formula	method	r(In–Cl) of the reacting bond in the first reactant [angstrom]	first-reactant Mayer bond order for the In–Cl bond that undergoes reaction	net charge on the In atom in reactant 1 by Hirshfeld partitioning [e]	separation between the H and N atoms of the second reactant's reacting bond [angstrom]	Mayer bond order of the reacting H-N bond in the second reactant
gas-phase reaction In(NH$_2$)$_2$Cl + NH$_3$ → In(NH$_2$)$_3$ + HCl	ωB97X-D3(BJ)	2.32	0.96	0.69	1.01	1.00